First-principles data

Cl2InTl in P4/mmm / r²SCAN+rVV10 / density ρ 5.98 g/cc / formation energy with respect to competing phases 49 meV per atom / cohesive energy 2.99 eV/atom
BeN2Ti in Pna21 / r²SCAN+rVV10 / density ρ 3.67 g/cc / formation energy with respect to competing phases 101 meV per atom / cohesive energy 6.05 eV/atom